When Sr2TiBiO6 (space group P4/mmm) is calculated with MACE-MPA-0 (machine-learned potential), the formation energy is -2.52 eV per atom.
We ran r2SCAN+rVV10 on PtSe4W (space group P2/m) and found that its density of states within about 0.2 eV of the Fermi level is 0.499 states/eV per atom.
When S3SeTe2Zn6 (space group P31m) is calculated with revPBE+D3, the formation energy is -0.66 eV per atom.
When NTi ((110)-plane biaxial strain: +2%) is calculated with PBEsol, the density of states within about 0.2 eV of the Fermi level is 0.419 states/eV per atom, the mean Fermi velocity is 7.028 10⁵ m/s, the energy relative to the unstrained cell is 13.52 meV/atom and the mean in-plane stress, positive in tension is 11.60 GPa.